| formula | space group | case | functional | remark | result |
|---|---|---|---|---|---|
| tetragonal CuAgScY | P4mm, No. 99 | - | DFT (PBEsol) | without LO-TO splitting | highest phonon wavenumber at q = 0 (without LO–TO splitting) 207 cm-1 |
| CaBe2Ge2-type Ir₂TbSi₂ | - | (100) surface plane, thickness t = 6.1 Å | DFT (PBEsol) | - | net spin moment 1.16 μ_B/atom |
| monoclinic In₃Sc₃YN₇ | Cm, No. 8 | substitutional Hg impurity at the In site (Hg_In) (site 2 of 3), substituted fraction x = 1/9 | HSE06 hybrid DFT | doubtful: it includes the strain energy of another functional's geometry | substitution energy 3.79 eV |
| trigonal SnMn₂F₆ | P3̄1m, No. 162 | (112̄0) surface plane, thickness t = 11.1 Å | HSE03 | - | ionisation energy 6.38 eV |